First-principles data

| formula | space group | expt. | theory | calculated band-gap energy [eV] |
|---|---|---|---|---|
| hcp Cu | P63/mmc, No. 194 | Cu (Fm-3m): band gap = 0 eV (a metal, no gap) | r2SCAN | 0.0 |